DFT results

Within Tersoff (force field), SiGe (P3m1) (+2.4% biaxial strain in the (0001) plane) is found to have a min. optical phonon freq. at Γ (imag. as negative) of 94.94 cm⁻¹.
Zintl phase sodium thallide was studied in PBE+D3(BJ), where its min. optical phonon freq. at Γ (imag. as negative) equals 70.14 cm⁻¹.
carbon (Fd-3m) (ε_biax = +3% in the (110) plane) was studied in PBEsol+D3(BJ), where its min. optical phonon freq. at Γ (imag. as negative) equals 1207 cm⁻¹.
CoAg3 (P-6m2) was studied in MACE-MPA-0 (machine-learned potential), where its min. optical phonon freq. at Γ (imag. as negative) equals 45.89 cm⁻¹.
NbAl2 (I4/mmm) (at 9 GPa) was studied in PBE, where its min. optical phonon freq. at Γ (imag. as negative) equals 238.1 cm⁻¹.
ordered PbSnSe0.5Te1.5 (Pmmm) was studied in MACE-MPA-0 (machine-learned potential), where its min. optical phonon freq. at Γ (imag. as negative) equals -85.74 cm⁻¹.
Within PET-OMat-S (machine-learned potential), ordered CdS0.5Te0.5 (P3m1) is found to have a min. optical phonon freq. at Γ (imag. as negative) of 33.63 cm⁻¹.
Within r²SCAN, bismuth scandate (R3m) (under 5 GPa) is found to have a min. optical phonon freq. at Γ (imag. as negative) of 142.8 cm⁻¹, a mean electronic dielectric constant ε∞ of 4.985, a n_avg (long-wavelength limit, mean over directions) of 2.233 and a signed birefringence (nε − nω) of -0.074.
Within SevenNet-0 (machine-learned potential), a sheet of Mo2SSe3 (+1% uniaxial strain along a shortest lattice vector) is found to have a min. optical phonon freq. at Γ (imag. as negative) of 76.42 cm⁻¹.
Within Stillinger-Weber (force field), a sheet of WS2 (+3% biaxial strain in its plane) is found to have a min. optical phonon freq. at Γ (imag. as negative) of 275.5 cm⁻¹.
Within LDA, Si3C (P-4m2) is found to have a min. optical phonon freq. at Γ (imag. as negative) of 191.9 cm⁻¹.
zinc-blende indium nitride (ε_biax = -4.5% in the (001) plane) was studied in LDA, where its min. optical phonon freq. at Γ (imag. as negative) equals 472.4 cm⁻¹.
Within MACE-MPA-0 (machine-learned potential), half-Heusler LuNiSb (F-43m) is found to have a min. optical phonon freq. at Γ (imag. as negative) of 155.0 cm⁻¹.
Within PBEsol, SnHg2S3 (P-3m1) is found to have a min. optical phonon freq. at Γ (imag. as negative) of 36.45 cm⁻¹.
GaInSe3 (P63/mmc) (same cell size and shape as InGaS3) was studied in PBE, where its min. optical phonon freq. at Γ (imag. as negative) equals -130.9 cm⁻¹.
AlAgH4 (I41/a) (same cell size and shape as NaAlH4) was studied in PBEsol+D3(BJ), where its min. optical phonon freq. at Γ (imag. as negative) equals -76.28 cm⁻¹.